Within PBE, ZnSiP2 (space group R3m) is found to have a N(E) within ~0.2 eV of EF of 0.132 states/eV per atom.

The (10-10) face of palladium nickel silicide (PdNiSi) (space group P-62m, #189) (21.3 Å film) was studied in PBE, where its N(E) within ~0.2 eV of EF equals 0.294 states/eV per atom.

Within r2SCAN, the (100) δ′-Ti2N surface (6.2 Å film) is found to have a N(E) within ~0.2 eV of EF of 0.462 states/eV per atom.

The (010) surface of C54 TiSi2 (space group Fddd) (10.2 Å film) was studied in PBE, where its N(E) within ~0.2 eV of EF equals 0.532 states/eV per atom.

Within LDA, NbSSe (space group P-3m1, #164) is found to have a N(E) within ~0.2 eV of EF of 0.898 states/eV per atom.

A slab model of the (100) surface of intermetallic Al2Cu (about 9 Å thick, with Ir for the outermost Al) was studied in PW91, where its N(E) within ~0.2 eV of EF equals 0.482 states/eV per atom.

A two-dimensional structure of Hf2SSe2Te (space group Pm, #6) (1 layer) was studied in LDA (remark: doubtful), where its N(E) within ~0.2 eV of EF equals 0.104 states/eV per atom.

Within PBE, the (001) Ni surface (5.2 Å film) is found to have a N(E) within ~0.2 eV of EF of 1.587 states/eV per atom, a spin polarization P close to the Fermi level of -77.42 % and a largest single-site spin moment (m_max) of 0.774 Bohr magnetons.

The (100) surface of IrCoGeSi (space group P21) (18.4 Å film) was studied in optB88-vdW, where its N(E) within ~0.2 eV of EF equals 0.576 states/eV per atom.

iron molybdenum arsenide (FeMoAs2) (space group Pmn21, #31) was studied in r2SCAN, where its N(E) within ~0.2 eV of EF equals 0.462 states/eV per atom, its spin polarization P close to the Fermi level equals -24.16 % and its largest single-site spin moment (m_max) equals 2.419 Bohr magnetons.

calcium nitride (Ca2N) (space group R-3m, #166) was studied in r2SCAN, where its N(E) within ~0.2 eV of EF equals 0.268 states/eV per atom and its average Fermi velocity equals 5.123 10⁵ m/s.

iridium oxide (IrO2) (space group P42/mnm, #136) was studied in PBE, where its N(E) within ~0.2 eV of EF equals 0.505 states/eV per atom.

the (001) B1 InN surface (7.0 Å film) was studied in LDA (remark: doubtful), where its N(E) within ~0.2 eV of EF equals 0.131 states/eV per atom.

Within PBEsol, the (110) intermetallic LiPdAgIn surface (space group F-43m, #216) (9.0 Å film) is found to have a N(E) within ~0.2 eV of EF of 0.452 states/eV per atom.

A sheet of 3R-TaS2 (space group R3m) (4 layers) was studied in PBE+D3(BJ), where its N(E) within ~0.2 eV of EF equals 0.734 states/eV per atom.

Within r2SCAN+D3(BJ), a two-dimensional structure of aluminum antimonide (AlSb) (space group R-3m, #166) (1 layer) is found to have a N(E) within ~0.2 eV of EF of 0.446 states/eV per atom.

Within WC, the (100) surface of MnSnGe (space group P4/nmm) (6.5 Å film) (remark: not the ground state) is found to have a N(E) within ~0.2 eV of EF of 0.673 states/eV per atom, a spin polarization P close to the Fermi level of -20.43 % and a largest single-site spin moment (m_max) of 2.940 Bohr magnetons.

Within WC, the (001) B20 PtAl surface (9.8 Å film) is found to have a N(E) within ~0.2 eV of EF of 0.297 states/eV per atom.

Within PBEsol, the (010) face of lithium vanadium molybdenum oxide (Li2VMoO4) (space group C2/m, #12) (5.5 Å film) is found to have a N(E) within ~0.2 eV of EF of 0.283 states/eV per atom.

Within r2SCAN+rVV10, the (001) surface of CaAg (space group Cmcm) (4.7 Å film) (remark: doubtful) is found to have a N(E) within ~0.2 eV of EF of 0.340 states/eV per atom.

the (100) Si2CGe surface (space group P-4m2, #115) (15.6 Å film) was studied in r2SCAN, where its N(E) within ~0.2 eV of EF equals 0.104 states/eV per atom.

Within r2SCAN, the (100) surface of FeNiB2 (space group Pmn21) (4.6 Å film) (remark: doubtful) is found to have a N(E) within ~0.2 eV of EF of 0.433 states/eV per atom.

Within PBEsol, the (11-20) face of manganese vanadium carbide (MnVC2) (space group P-6m2, #187) (4.0 Å film) (remark: doubtful) is found to have a N(E) within ~0.2 eV of EF of 1.032 states/eV per atom.

The (11-20) face of sodium iron oxide (NaFeO2) (space group R-3m, #166) (8.6 Å film) was studied in r2SCAN, where its N(E) within ~0.2 eV of EF equals 0.410 states/eV per atom, its spin polarization P close to the Fermi level equals 92.89 % and its largest single-site spin moment (m_max) equals 3.605 Bohr magnetons.